Calculated properties

ωB97M-V//r²SCAN+rVV10 predicts that the reaction Al* + CO(g) → Al(CO)* at a top Al atom (originally bonded to 2 O and 2 F) on amorphous Al2O3 with 7.2 F per nm² (1.11 nm² cell) (remark: not checked against measurements; a state may be metastable; one patch of a glass that a learned potential made; the surface is metastable, as it has a lower form) has a reaction energy of ligand uptake of -0.29 eV.